Within HSE06 hybrid DFT, a Pb_{Be} center in wurtzite BeO is found to have a d_min(Pb–O), q = +2 of 1.98 Å, a magnitude of the Pb displacement from its lattice site for defect charge +2 of 0.05 Å, a d_min(Pb–O), q = +1 of 2.07 Å, a magnitude of the Pb displacement from its lattice site for defect charge +1 of 0.02 Å, a d_min(Pb–O), q = 0 of 2.16 Å and a magnitude of the Pb displacement from its lattice site for defect charge 0 of 0.07 Å.
Within r2SCAN meta-GGA, Pb on Li's site in ferroelectric LiNbO3 (R3c) is found to have a d_min(Pb–O), q = +3 of 2.09 Å, a magnitude of the Pb displacement from its lattice site for defect charge +3 of 0.15 Å, a d_min(Pb–O), q = +1 of 2.31 Å and a magnitude of the Pb displacement from its lattice site for defect charge +1 of 0.44 Å.